Computed values

formula  symmetry  case  method  remark  result
Ga<sub>7</sub>P<sub>2</sub>As<sub>5</sub>  #119  neutral phosphorus-site vacancy, 28-atom cell, from the pure elements  HSE06  doubtful: it includes the strain energy of another functional's geometry  defect formation enthalpy ΔH<sub>f</sub> 3.37 eV
ZrP<sub>2</sub>O<sub>6</sub>F<sub>2</sub>  -  free-standing 2D crystal  HISS  -  IP 9.96 eV